DFT-r2SCAN predicts that Ca4GaSi3 (space group Pmm2, #25) has a small-sphere absorption in water over the 400–700 nm range of 13 μm²/μm³ and a small-sphere absorption in water over the 700–1350 nm range of 5.6 μm²/μm³.
DFT-r2SCAN gives Ru2Ga (space group I4/mmm) a small-sphere absorption in water over the 400–700 nm range of 6.8 μm²/μm³ and a small-sphere absorption in water over the 700–1350 nm range of 3.7 μm²/μm³.
DFT-r2SCAN gives La5B2O2N4 (space group C2/m, #12) a small-sphere absorption in water over the 400–700 nm range of 14 μm²/μm³ and a small-sphere absorption in water over the 700–1350 nm range of 21 μm²/μm³.
DFT-r2SCAN gives CeMgNi4 (space group F-43m) a small-sphere absorption in water over the 400–700 nm range of 15 μm²/μm³ and a small-sphere absorption in water over the 700–1350 nm range of 3.6 μm²/μm³.
DFT-r2SCAN gives MgIrGe (space group P4/nmm, #129) a small-sphere absorption in water over the 400–700 nm range of 16 μm²/μm³ and a small-sphere absorption in water over the 700–1350 nm range of 8.2 μm²/μm³.
DFT-r2SCAN predicts that Co3Al9Si (space group P6_3/mmc, #194) has a small-sphere absorption in water over the 400–700 nm range of 11 μm²/μm³ and a small-sphere absorption in water over the 700–1350 nm range of 3.5 μm²/μm³.
DFT-r2SCAN predicts that LaNiP (space group I4_1md, #109) has a small-sphere absorption in water over the 400–700 nm range of 17 μm²/μm³ and a small-sphere absorption in water over the 700–1350 nm range of 5.0 μm²/μm³.
DFT-r2SCAN predicts that BaPtSi (space group P2_1/c, #14) has a small-sphere absorption in water over the 400–700 nm range of 21 μm²/μm³ and a small-sphere absorption in water over the 700–1350 nm range of 7.3 μm²/μm³.
DFT-r2SCAN predicts that ordered BaIn0.5Al3.5 (space group P-4m2, #115) has a small-sphere absorption in water over the 400–700 nm range of 9.8 μm²/μm³ and a small-sphere absorption in water over the 700–1350 nm range of 4.4 μm²/μm³.
DFT-r2SCAN predicts that V3CoNi2 (space group P4/mmm, #123) has a small-sphere absorption in water over the 400–700 nm range of 10 μm²/μm³ and a small-sphere absorption in water over the 700–1350 nm range of 3.8 μm²/μm³.
r2SCAN+rVV10 predicts that AgAuSn2Te4 (space group P2/m, #10) has a small-sphere absorption in water over the 400–700 nm range of 8.4 μm²/μm³ and a small-sphere absorption in water over the 700–1350 nm range of 5.1 μm²/μm³.
DFT-r2SCAN gives Cr3Ni5 (space group Cmmm, #65) a small-sphere absorption in water over the 400–700 nm range of 9.5 μm²/μm³ and a small-sphere absorption in water over the 700–1350 nm range of 4.5 μm²/μm³.